Calculated properties

formula  space group  case  measured  theory  result
IrFe₂Si  P4̄3m  -  -  r²SCAN  mean atomic volume 12.1 Å³ per atom
NiMnLiSi  F4̄3m  transition: Curie  -  PBE linear response, Monte Carlo  Curie temperature from linear response 1045 K
Gd₃NCl₆  Cm  -  -  r2SCAN+rVV10  mean atomic volume 22.1 Å³ per atom
MnNiSr₂O₆  Fm3̄m  -  -  r²SCAN  mass density 5.82 g/cc; cohesive energy 5.01 eV atom⁻¹; Fermi-level density of states 0.509 per eV per atom
Al3BC  P63/mmc  -  -  r²SCAN  mass density 2.80 g/cc; energy above the lowest-energy combination of other phases 159 meV per atom; cohesive energy 4.95 eV atom⁻¹; Fermi-level density of states 0.11 per eV per atom
TiCuSbTe₂  P3̄m1  -  -  r2SCAN+D4  E_f -0.39 eV atom⁻¹
CaMg₂N₂ (calcium magnesium nitride)  P3̄m1  -  -  r2SCANh  mean atomic volume 13.0 Å³ per atom
La₂BrCl₂  C2/m  -  -  HSEsol  theoretical minimum vertical gap between the valence and conduction bands 0.84 eV; mass density 4.52 g/cc; energy above the lowest-energy combination of other phases 15 meV per atom
Fe3AlO6  P-31c  -  -  r2SCAN+U  mass density 4.89 g/cc; energy above the lowest-energy combination of other phases 46 meV per atom
LaRb₂CsF₆  R3  -  -  r²SCAN  E_f -3.51 eV atom⁻¹
TiCsO₂  P1  -  -  HSE06  mean atomic volume 19.6 Å³ per atom
PtGaAl  Pnma  -  -  r²SCAN  total magnetic moment per atom 0.00 μ_B/atom
RhEr₂Ge₂  C2/m  -  -  PBE  E_f -0.94 eV atom⁻¹
BiFeO₃ (bismuth iron oxide)  Pcca  -  BiFeO3 (R3c): ordered moment 3.75 μB (for Fe), saturation magnetisation 0.03213 T (298 K, weak ferromagnetism of thin film, fields up to 10 kOe, VSM)  r²SCAN  highest magnetic moment on any atom 3.60 Bohr magnetons; magnetization 0.00 T; magnetic energy difference ΔE = E_other − EFM (lowest-energy other order) -249 meV per magnetic atom
Ni₄LaSb₁₂  Im3̄  -  -  r²SCAN  mass density 7.63 g/cc; energy above the lowest-energy combination of other phases 81 meV per atom; cohesive energy 3.36 eV atom⁻¹; Fermi-level density of states 0.67 per eV per atom
O1-nickel(IV) oxide  P3̄m1  -  -  r2SCAN+rVV10  mass density 5.22 g/cc; cohesive energy 4.46 eV atom⁻¹